tetragonal AuNi₂Y₃ (P4/mmm, tetragonal), in the Y₃Ni₂Cu lattice / TASK / average DOS within approximately ±0.2 eV of the Fermi level 0.630 states/eV per atom
orthorhombic SnAgSr (Imm2, orthorhombic) / AM05 / average DOS within approximately ±0.2 eV of the Fermi level 0.393 states/eV per atom
monoclinic V₄CN₃ (P2/m, monoclinic), in the Nb₄CN₃ lattice / BEEF-vdW / average DOS within approximately ±0.2 eV of the Fermi level 0.785 states/eV per atom
hexagonal SnTi₄N₂O (P6̄m2, hexagonal) / r2SCAN+rVV10 / average DOS within approximately ±0.2 eV of the Fermi level 0.527 states/eV per atom
tetragonal Ru₂GeAl (P4/mmm, tetragonal) / GGA-PBEsol / average DOS within approximately ±0.2 eV of the Fermi level 0.491 states/eV per atom / average electron speed at the Fermi level 4.836 10⁵ m/s / Voigt–Reuss–Hill shear modulus 99.65 GPa / Young's modulus E in the Hill approximation 261.3 GPa / C11 402.1 GPa / C12 151.2 GPa
tetragonal Au₂Na₃Br (P4/mmm, tetragonal) / GGA-PBEsol / average DOS within approximately ±0.2 eV of the Fermi level 0.116 states/eV per atom / Voigt–Reuss–Hill shear modulus 11.73 GPa / Young's modulus E in the Hill approximation 30.94 GPa / C11 37.38 GPa / C12 22.70 GPa / C13 21.73 GPa
monoclinic WHf₂ (C2/m, monoclinic) / r²SCAN / average DOS within approximately ±0.2 eV of the Fermi level 1.172 states/eV per atom / Voigt–Reuss–Hill shear modulus 61.06 GPa / Young's modulus E in the Hill approximation 159.9 GPa / ν (Hill average) 0.310 / polycrystalline longitudinal sound velocity 3.831 km/s / transverse elastic wave velocity in the polycrystal 2.012 km/s
tetragonal Zn₂Ti₃Si (P4/mmm, tetragonal), in the Ti₃Zn₂Ga lattice / AM05 / average DOS within approximately ±0.2 eV of the Fermi level 1.009 states/eV per atom